First-principles data

Within PBEsol, the band of the bend of OH bonded to Si (mixed with the bend of CH bonded to two C and Hf; Si-O stretch of O bonded to Hf and Si; the higher in wavenumber of 2 such; one mode per cell) at the reacting site after the step O-H* + Hf(MeCp)2Me(OMe) → O-Hf(MeCp)2(OMe)* + CH4 on α-cristobalite SiO2(101) slab bearing 4.9 single silanols (≡Si-OH) per square nanometer of surface (cell area 1.6 nm²) (remark: such values missed their lab check in r2SCAN+rVV10; another conformer than in r2SCAN+rVV10; the product may have lower forms) is found to have a harmonic wavenumber of 1053 cm-1.
The band of the O-H stretch of OH bonded to Ga (one mode per cell) at the reacting site after the step O-H* + O-AlCl2* → (O)2AlCl* + HCl (earlier: AlCl3 monomer binds at O-H and loses Cl as HCl) on a-InGaZnO4 with 6.9 surface OH sites per nm² (cell area 1.2 nm²) was studied in PBEsol (remark: such values missed their lab check in r2SCAN+rVV10; one small patch, and a learned potential made the glass; other bonds also changed, which the equation doesn't show; the product may have lower forms), where its harmonic wavenumber equals 3724 cm-1.